Computed values

[GFN1-xTB (tight binding)] Mo3WS8 (Imm2) (remark: doubtful: it relaxed to a cell whose proportions differ from the given one's by over 8%): me* = 0.83 m0
[r2SCAN] GeSiO4 (I41md): me* = 0.34 m0
[PBE] YScAl2O6 (P-3m1): me* = 0.42 m0
[PBEsol] Mg2Br3Cl, 2D slab: me* = 0.36 m0
[PBE] akimotoite (magnesium metasilicate), biaxially strained by -3% in the (0001) plane, cell otherwise fixed: me* = 0.41 m0
[r2SCAN] HfSi2O6 (C222): me* = 0.56 m0
[LDA] NiAs-type BaO (P63/mmc): me* = 0.53 m0; vs experimental value: BaO (phase not stated): electron mass = 0.59 m_e (600 K, Hall mobility)
[PBE] Ba4InNbO8 (C2/m), +1% biaxial strain in the (100) plane (remark: doubtful): me* = 2.05 m0
[mBJ] SnSiO4 (C2): me* = 0.91 m0
[PBE+D3(BJ)] GaAlP2 (Pmc21), under uniaxial strain of +1.2% in the [001] direction: me* = 0.28 m0
[rVV10] Sn2Ge2SSe3 (Pm), (001) biaxial strain, ε = +1.5%: me* = 0.32 m0
[PBE+D3(BJ)] MgZn4S5 (R3m), +3% biaxial strain in the (0001) plane: me* = 0.18 m0
[PBE] n = 2 Ruddlesden–Popper Sr3Ti2O7, under uniaxial strain of -2.4% in the [110] direction: me* = 0.60 m0
[PBE] hafnon (hafnium(IV) silicate) (remark: doubtful): me* = 3.28 m0
[PBE] Zn7S4Se3 (R3m), R3m order with 29% unlike pairs: me* = 0.13 m0
[PBE] Zn2SnGeO6 (R3), (0001) biaxial strain, ε = -1.5%: me* = 0.20 m0